Computed values

| Formula | Symmetry | Functional | net spin moment [μB/atom] | lab value |
|---|---|---|---|---|
| Hg2NI | P63/mmc | r2SCAN meta-GGA | 0.00 | - |
| monoclinic MnFeGaO4 | Cm, monoclinic | r2SCAN+U | 0.00 | MnFeGaO4 (spinel, Fd-3m): saturation moment per atom = 0.0786 μB (slowly cooled) |
| cubic Ta2WRu | Fm-3m, cubic | r2SCAN meta-GGA | 0.00 | - |
| NaHS | P21/m | r2SCAN meta-GGA | 0.00 | - |
| tetragonal BaMnSbF | P4/nmm, tetragonal | r2SCAN+U | 0.00 | - |
| KNaBe2H6 | I4/mmm | r2SCAN meta-GGA | 0.00 | - |
| KPaF6 | R3 | r2SCAN meta-GGA | 0.00 | - |
| orthorhombic ScFeCo | Cmcm, orthorhombic | DFT (PBE) | 0.87 | - |
| monoclinic RbPbLuF6 | Pc, monoclinic | DFT (PBE) | 0.00 | - |
| TaNbC2 | Fd-3m | r2SCAN meta-GGA | 0.00 | - |
| trigonal sodium fluoroberyllate (Na2BeF4) | P-3m1, trigonal | DFT (PBE) | 0.00 | - |
| Zr5ZnSb3 | P63/mcm | r2SCAN+rVV10 | 0.00 | - |
| Hg2S | P3121 | HSE06+D3 | 0.00 | - |
| V4GeSiC2 | P-6m2 | r2SCAN meta-GGA | 0.00 | - |
| monoclinic CaTe2O5 | P21/c, monoclinic | r2SCAN meta-GGA | 0.00 | - |
| rhombohedral Co3Cr3Se8 | R-3m, rhombohedral | r2SCAN meta-GGA | 0.21 | - |
| rhombohedral SrLaCuPtO6 | R3, rhombohedral | r2SCAN meta-GGA | 0.20 | - |
| PtS | P42/mmc | r2SCAN meta-GGA | 0.00 | - |
| trigonal molybdenum hemicarbide (Mo2C) | P-3m1, trigonal | DFT (PBE) | 0.00 | - |
| orthorhombic LaWO3 | Pnma, orthorhombic | r2SCAN+U | 0.00 | - |
| trigonal Ba2LaFe3O9 | P-3m1, trigonal | r2SCAN meta-GGA | 0.00 | - |
| hexagonal Mn2V3O8 | P63mc, hexagonal | r2SCAN+U | 1.00 | - |
| tetragonal LuMg3 | P-4m2, tetragonal | r2SCAN meta-GGA | 0.00 | - |
| rhombohedral MgInGaTe4 | R3m, rhombohedral | r2SCAN meta-GGA | 0.00 | - |